## Nb<sub>3</sub>Te<sub>2</sub> [I4/mmm], substitutional sulfur on the tellurium site, site fraction 1/10
r2SCAN+D3(BJ) results
substitution energy E<sub>sub</sub>: -1.1 eV

## La<sub>4</sub>CuPdSn<sub>8</sub> [Cm]
r2SCAN results
electronic density of states near the Fermi level (within about 0.4 eV): 0.349 states/eV per atom
mixing enthalpy with respect to Amm2 La<sub>2</sub>CuSn<sub>4</sub> and Amm2 La<sub>2</sub>PdSn<sub>4</sub>: -4.830 meV per atom

## In<sub>2</sub>Al<sub>5</sub>As<sub>6</sub>Sb [Cm], neutral antisite arsenic on the aluminum sublattice (site 2 of 5), 42-atom host supercell
r2SCAN results
mean radial displacement of the defect's first coordination shell (positive outward): 0.140 Å
max. displacement of host atoms: 0.191 Å

## Be2Ag4SiGeTe8 [Amm2]
PET-OMat-S (machine-learned potential) results
mean atomic volume: 29 Å³/atom

## CaPtP [P-3m1], neutral platinum vacancy, 54-atom host supercell
TM results
remark: doubtful
electronic density of states near the Fermi level (within about 0.4 eV): 0.498 states/eV per atom

## Ti<sub>2</sub>Pd<sub>9</sub>Al [P4/mmm], substitutional silicon on the aluminum site, site fraction 1/4
PBEsol results
electronic density of states near the Fermi level (within about 0.4 eV): 0.433 states/eV per atom

## La2AlGa [Cmcm]
LDA results
electronic density of states near the Fermi level (within about 0.4 eV): 0.654 states/eV per atom

## ScCo4Sb2 [P42/mnm], (100) surface, 7.3 Å film
HSE06 results
calculated band gap: 0.0 eV